DFT results

formula; symmetry; system; method; remark; result
amorphous GaZnO_x (Ga/Zn = 1/1); -; "Zn atom (neighbours O at 1.92, 1.98 and 1.99 Å; nearest metal Ga at 2.73 Å; 1.93 Å from the defect) at an O vacancy (charge +1; the missing O was bonded to 1 Ga and 3 Zn; nearest metals Zn at 1.9 Å, Zn at 1.9 Å, Ga at 2.0 Å, Zn at 2.1 Å and Zn at 3.7 Å)"; DFT-r2SCAN; "a learned potential made the glass; this form is never the stable one in HSE06"; "spin-up minus spin-down s-electron count in the atomic PAW sphere 0.031 electrons; α minus β p-electron population in the atom's PAW sphere 0.032 electrons; local d spin magnetization in the PAW sphere 0.007 electrons"
fluorinated α-Al2O3 (0001) surface, bridging F density 15.3 nm⁻², following replacement of 4.4 O nm⁻² at 2 F per O; -; A = 1.37 nm² per surface cell; r2SCAN+rVV10; "a rebuilt layer, which a real surface needn't reach; from a provisional projection"; "mean ICOHP of the intact back bonds to F before the modification (lifted surface Al bonded to 2 F of the added atoms) -5.74 eV; mean ICOHP of the intact back bonds to F after the modification (lifted surface Al bonded to 2 F of the added atoms) -5.22 eV"
the reaction CH2C(O)O* → CHC(O)O* + H* on Rh(111); -; -; harmonic transition-state theory on r2SCAN+rVV10//rev-vdW-DF2; "the same calculation in rev-vdW-DF2 missed its lab check on barriers; the slab's lower magnetic state isn't used"; "log10(k_f/s⁻¹) at 200 °C 5.1; log10(k_f/s⁻¹) at 300 °C 6.6; log10(k_f/s⁻¹) at 400 °C 7.7; log10 of the site-normalized backward rate constant in s⁻¹ at unit coverages, 300 °C 7.8"
cobalt (Co); P63/mmc, No. 194; freestanding 1.39-nm-thick (0001)-oriented thin film, 7 ML thick; DFT-PBEsol; -; "maximum atomic magnetic moment 1.69 μ_B; lowest site magnetic moment (largest moment taken as positive) 1.55 μ_B; sum of local magnetic moments per 7-atom cell 11.25 μ_B"
tetragonal P42/nmc Hf0.75Zr0.25O2 with La substituting 6.25% of the cation sites and charge-compensating vacancies on 1.56% of the O sites; -; fully relaxed, single Hf23Zr7La2O63 SQS; DFT-PBEsol; "not checked against measurements; the tetragonal cell is distorted, and is tetragonal only on average"; "shortest axis of the pseudocubic unit cell 5.110 angstrom; intermediate pseudocubic lattice constant 5.117 angstrom; longest edge of the pseudocubic cell 5.151 angstrom"
the reaction Al(C2H5)(MeCp)* → Al(C2H5)* + (MeCp)* on Al/Sc-terminated Al3Sc(111); -; -; rev-vdW-DF2; this method missed its lab check; forward barrier E_a,fwd, referenced to the adsorbed reactant 0.09 eV
ZrO2 (polar orthorhombic Pca2₁) doped with Cr on 6.25% of the cation sublattice and charge-balanced by vacancies on 1.56% of O sites; -; unstressed, one Zr30Cr2O63 SQS, uniform polarization inversion, SA-type oxygen displacement across the cation planes, Pbcm structure on the path; HSE06 on r2SCAN+rVV10 geometries; not checked against measurements; ferroelectric switching barrier 201.3 meV per formula unit
Cu (111) surface, no adsorbates; -; etch step SF6(g) → F (on 2 Cu) + F (on 3 Cu) + SF4 (on 1 Cu), where the SF4 is held only through its F, with no bond from its S to the surface (SF6 breaking its S-F bond), A = 0.88 nm² per surface cell; rev-vdW-DF2//r2SCAN+rVV10; "not checked against measurements; a structure isn't fully relaxed"; "forward activation barrier starting from the adsorbed reactant 0.26 eV; TS energy relative to separated reactants 0.09 eV; reverse barrier 2.03 eV; overall activation barrier (maximum energy increase from any state to a subsequent one) 0.26 eV"